Computed values

r²SCAN predicts that an O atom (bonded to 2 Ga; 2.86 Å from the defect) at an O vacancy holding one H (charge +1; as H on metal; the missing O was bonded to 1 In, 1 Ga and 1 Zn; nearest metals Zn at 1.8 Å, In at 2.0 Å, Ga at 2.8 Å, Zn at 3.0 Å and Zn at 3.3 Å) in a-InGaZnO4 at a low density of 5.24 g/cm³ (remark: not checked against measurements; a learned potential made the glass; the structure isn't a minimum in HSE06; without the cell's charged background, about 0.2 eV higher per unit of positive charge; with the core hole its sign may differ) has an O 1s XPS binding energy shift (initial-state approximation) referenced to the mean of all O sites in the defect-free film of -0.63 eV and an O 1s binding energy shift in the initial-state approximation, relative to the same atom without the defect of 0.10 eV.